Simulation summary

We ran r2SCAN+rVV10 on Hf₀.₂₅Zr₀.₇₅O₂:La (Pca2₁, 6.25% cation-site substitution, 1.56% of O sites vacant for charge balance) (stress-free, one quasi-random Zr23Hf7La2O63 cell) (remark: not checked against measurements) and found that its mean optical permittivity is 4.94. We ran r2SCAN+rVV10 on rescaled r2SCAN geometries on interstitial P in Ti [P63/mmc] (under 1 bar of P2, if no compound forms) (remark: not checked against measurements; beyond the dilute limit, so only a formal value) and found that its log10 of the solubility in P atoms per host atom (100 °C) is 25.1, its log10 of the solubility in P atoms per host atom (400 °C) is 11.7 and its log10 of the solubility in P atoms per host atom (800 °C) is 5.6. When Fe_Ge in rutile germania (charge -1, spin 5/2, about D2h symmetry, nucleus: O with 3 Ge at 1.87 to 1.90 Å, 4.44 Å from the atom with the most spin, mean of 8 alike) is calculated with PBEsol on HSE06 geometries, the isotropic ¹⁷O hyperfine coupling a is -0.52 MHz, the axial ¹⁷O hyperfine coupling b (A∥ = a + 2b) is -0.30 MHz, the quadrupole coupling eQVzz/h of ¹⁷O is 7.84 MHz and the net spin on the atom (in its Voronoi cell) is 0.006 electrons. When an O atom (in a molecule with no bond to the surface; bonded to 3 H; donating 3 H bonds to O) of intact adsorbed H2O on AlN(0001) slab with a mixed top termination of 75% Al–OH and 25% Al–H₂O (coverage 1.00 per nm²) is calculated with r2SCAN on r2SCAN+rVV10 geometries (remark: the slab has an unscreened polarization field; the surface is metastable, as it has a lower form), the Bader charge of O (ground state) is -1.32 e, the Bader charge of O (with the core hole, counting its charge) is -0.78 e and the adsorbate's gain of Bader electrons with the core hole (which overstates the charge transfer) is 0.26. We ran DD-RSH-CAM on N_Se in antimonselite (antimony triselenide) (on the 4c site with 3 Sb neighbours at a mean 2.87 Å) (remark: a charge may not be stable; this method missed its lab check) and found that its transition level above valence band (+4/+2) is 0.14 eV, its transition level below conduction band (+4/+2) is 1.23 eV, its transition level above valence band (+2/+1) is 0.19 eV and its transition level below conduction band (+2/+1) is 1.18 eV. When C on N's site next to C on N's site in Si2N2O [Cmc21] (in its lowest form at each charge) is calculated with HSE06 (remark: the supercell may bias an open shell's anisotropy; not checked against measurements), the change in formation energy at a hydrostatic volume change of -1.5% (charge 0) is 121 meV, the change in formation energy at a hydrostatic volume change of +1.5% (charge 0) is -136 meV, the change in formation energy at -2% biaxial strain in the (001) plane (charge 0) is 126 meV, the change in formation energy at +2% biaxial strain in the (001) plane (charge 0) is -246 meV, the change in formation energy at -1% strain under uniaxial stress along [100] (charge 0) is 10 meV and the change in formation energy at +1% strain under uniaxial stress along [100] (charge 0) is -18 meV. We ran HSE06+rVV10 on r2SCAN+rVV10 geometries on one Re atom on free-standing monolayer 1H-MoSe2 with a vacancy of one Mo and all its six Se neighbours (remark: the same calculation in r2SCAN+rVV10 missed its lab check; includes a lasting relaxation of the sheet; the empty opening is metastable; a lower state that displaces an atom of the sheet isn't counted) and found that its binding energy (at its deepest site, against the free atom, positive if bound) is 6.55 eV and its energy relative to an adatom on the pristine sheet (at its deepest site) is -5.54 eV. We ran r2SCAN+rVV10//rev-vdW-DF2 on the reaction Co(tmeda)Cl2* → Co(tmeda)Cl* + Cl* on Si-terminated CoSi2(111) precovered with 2.7 N(CH3)2 per nm² (1.49 nm² cell, tmeda: tetramethylethylenediamine) (remark: the same calculation in rev-vdW-DF2 missed its lab check on clean surfaces' barriers; the clean surface was searched harder than the layer; only an estimate, as no saddle converged; it binds differently on the clean surface) and found that its energy of the transition state less that on the clean surface, both relative to the gas is 0.85 eV. When the band of the symmetric C-H stretch of CH3 bonded to Si (2 modes per cell) at the reacting site before the step O-H* + SiMe3(NMe2) → O-SiMe3* + HNMe2 on trimethylsilylated α-cristobalite SiO₂(101) (2.4 OSiMe3/nm², 2.4 OH/nm²) (1.6 nm² cell) is calculated with r2SCAN+rVV10 (remark: not checked against measurements; one of several forms of this termination), the infrared intensity (per cell, field normal to the surface) is 1.2 km/mol. We ran r2SCAN-D4/SMD//B3LYP-D4 on Ti–O bond cleavage by F⁻ in the titanium silicate cluster model TiF₃-OSi(OH)₃ in aqueous solution (3 further explicit waters, etchant at 1 mol/L, a path on which the metal first binds the new group) (remark: this method missed its lab check; the change with temperature is unreliable; the metal has fewer neighbors than in many solids, so may react far more easily than its film; the metal may hold too few waters; ωB97M-V's barriers on metals are below measured ones; forms with a further bridge, which can be much lower, were left out) and found that its log10 of the Eyring rate per bond in s⁻¹ (80 °C, 1 mol/L of etchant) is 7.5. When an In atom (with a share of the trapped electrons; neighbours O at 2.17, 2.24, 2.31, 2.40 and 2.61 Å; nearest metal Zn at 2.62 Å; 2.95 Å from the defect) at interstitial H (charge -1; as a hydroxyl; nearest metals Zn at 2.4 Å, Ga at 2.4 Å, In at 2.7 Å, Zn at 2.8 Å and Zn at 2.8 Å) in In-Ga-Zn oxide (amorphous, 1:3:2 metal atomic ratio) is calculated with r2SCAN (remark: a learned potential made the glass; metals trap two of the electrons, and in HSE06 such forms are almost never as stable as charge +1), the gain of s electrons in the atom's sphere (relative to the same atom without the defect) is 0.17. When a Ga atom (bonded to 4 O; 3.06 Å from the defect) at interstitial H (charge +1; as a hydroxyl; nearest metals Ga at 2.4 Å, Ga at 2.5 Å, Ga at 3.0 Å, Ga at 3.1 Å and Ga at 3.2 Å) in amorphous Ga2O3 is calculated with LAK on r2SCAN geometries (remark: such values missed their lab check; a learned potential made the glass), the quadrupole coupling C_Q of ⁷¹Ga is -15.0 MHz. When the second intermediate in the aqueous cleavage of the Si-O bond of SiF3-OGa(OH)2(H2O) (a cluster model of a silicate of Ga) by H3PO4 (3 further explicit waters, etchant at 1 mol/L, associative path; at this point: adduct) is calculated with ωB97M-V/SMD//B3LYP-D4, the Si-O Wiberg bond order (bond to the leaving group) is 0.49, the intrinsic atomic orbital charge on the central Si is 2.04 e and the intrinsic atomic orbital charge on the leaving O is -0.82 e. When interstitial F in amorphous InGaZnO4 of low density (5.24 g/cm³) (mean over 3 sites with 1 In + 1 Zn around the defect's anion) is calculated with HSE06 (remark: a learned potential made the glass; not checked against measurements; a lower hop is often missed; one hop doesn't show how mobile it is), the lowest single-hop barrier (charge -1, F moves to another place) is 1.21 eV. When initially pristine α-Al₂O₃(11̄02) after substitution of 2 Br for each of 0.8 O atoms per nm² (1.22 nm² cell) is calculated with HSE06//r2SCAN+rVV10, the highest occupied level of the slab's upper half (relative to vacuum) is -7.11 eV and the lowest unoccupied level of the slab's upper half (relative to vacuum) is -2.19 eV. We ran harmonic transition-state theory on r2SCAN+rVV10//rev-vdW-DF2 on the surface reaction SiH(CH₃)₃_ads → Si(CH₃)₃_ads + H_ads on Ru(0001) with 5.9 × 10¹⁴ cm⁻² of preadsorbed Cl (1.02 nm² cell) (remark: the same calculation in rev-vdW-DF2 missed its lab check on clean surfaces' barriers; may be too fast, as any rise to the separated fragments isn't counted) and found that its log10 of the forward rate constant in s⁻¹ (200 °C) is 10.2, its log10 of the forward rate constant in s⁻¹ (300 °C) is 10.5 and its log10 of the forward rate constant in s⁻¹ (400 °C) is 10.7.